Calculated properties

formula, space group, case, expt., theory, remark, result
thortveitite (Sc2Si2O7), C2/m, "K substituting for Sc, 1 in 6", -, DD-r2SCANH, -, calculated widest band gap in the vicinity of the Fermi level 5.677 eV; net magnetic moment of the simulation cell (spin only) 2 μB; max. atomic spin moment m_s 0.335 μB
InAl2P2Sb, Imm2, "Si substituting for Al (next to 4 P), 1 in 10", -, mBJ, -, calculated widest band gap in the vicinity of the Fermi level 0.945 eV; calculated electronic gap between occupied and empty levels 0.000 eV
Al2Ga3InN6, "C222, orthorhombic", -, -, TASK, -, calculated widest band gap in the vicinity of the Fermi level 2.910 eV; calculated electronic gap between occupied and empty levels 2.910 eV
Ba3Sc2WO9, P-3m1, "neutral H interstitial, 30-atom cell", -, AM05, -, calculated widest band gap in the vicinity of the Fermi level 2.461 eV; calculated electronic gap between occupied and empty levels 0.000 eV
BaSe2S, "P-42_1m, tetragonal", "Ca substituting for Ba, 1 in 8", -, B1WC, -, calculated widest band gap in the vicinity of the Fermi level 2.057 eV; calculated electronic gap between occupied and empty levels 2.057 eV
ordered Cs1.5K0.5S, "P-4m2, tetragonal", "O substituting for S, 1 in 8", -, HSE, -, calculated widest band gap in the vicinity of the Fermi level 2.550 eV; calculated electronic gap between occupied and empty levels 2.550 eV
tetragonal Ru2Ge3, -, -, "band gap 0.34 eV (tetragonal high-temperature phase, high-temperature phase, gap derived from resistivity, resistivity vs temperature)", M06-2X, -, calculated widest band gap in the vicinity of the Fermi level 2.788 eV; calculated electronic gap between occupied and empty levels 2.788 eV
CuH3NCl, "I2_13, cubic", "neutral N antisite on the Cl site, 48-atom cell", -, HSE, doubtful, calculated widest band gap in the vicinity of the Fermi level 2.271 eV
chalcopyrite MgGeP2, -, "Nb substituting for Ge, 1 in 8", "undoped MgGeP2 (sphalerite, F-43m): band gap 2.0 eV", GGA-PBEsol, -, calculated widest band gap in the vicinity of the Fermi level 0.660 eV; calculated electronic gap between occupied and empty levels 0.079 eV
ZnCd6S7, "F222, orthorhombic", "Hg substituting for Cd (site 1 of 3), 1 in 12", -, r2SCAN+SOC, -, calculated widest band gap in the vicinity of the Fermi level 1.457 eV; calculated electronic gap between occupied and empty levels 1.457 eV
InNaRb2I4, "P2/m, monoclinic", "Br substituting for I (next to 2 In, 1 Na and 3 Rb), 1 in 16", -, N12, -, calculated widest band gap in the vicinity of the Fermi level 2.848 eV; calculated electronic gap between occupied and empty levels 2.848 eV
RuScSr2O6, "C2/m, monoclinic", "neutral Sc antisite on the Sr site, 30-atom cell", -, r2SCAN+D3(BJ), not the ground state, calculated widest band gap in the vicinity of the Fermi level 1.063 eV; calculated electronic gap between occupied and empty levels 0.000 eV